We ran HSE06 on Na3ScIn2S6 (C2/m) (remark: doubtful: it includes the strain energy of another functional's geometry) and found that its energy of mixing ΔE_mix (reference states: NaInS₂ and NaScS₂, both in space group R3̄m) is 17.16 meV per atom.